HSE12s run on MoTlOCl4 (C2), sheet, 1 layer finished: total magnetic moment per atom = 0.14 μB/atom
r2SCAN+rVV10 run on Ni₂Ge₃O₈ (C2/m, monoclinic) finished: total magnetic moment per atom = 0.31 μB/atom
HSE06 run on fergusonite CeNbO₄, (010) surface plane, 5.6 Å film finished: total magnetic moment per atom = 0.17 μB/atom
r2SCAN run on TiNbMoCo (Imm2, orthorhombic), (100) surface plane, 6.4 Å film finished: total magnetic moment per atom = 0.21 μB/atom
PBEsol+SOC run on RhCo₃ (P6₃/mmc, hexagonal), (0001) surface plane, 4.1 Å film finished: total magnetic moment per atom = 1.59 μB/atom
PBEsol+SOC run on Sr₂CuP₂O₈ (C2/m, monoclinic) (remark: not the ground state) finished: total magnetic moment per atom = 0.08 μB/atom
HSE06 run on Hf₅Fe₄Pd (P4/mmm, tetragonal), (101) surface plane, 9.1 Å film finished: total magnetic moment per atom = 0.47 μB/atom
r2SCAN run on KCrO₂ (P6₃/mmc, hexagonal), (112̄0) surface plane, 7.6 Å film (remark: not the ground state) finished: total magnetic moment per atom = 0.75 μB/atom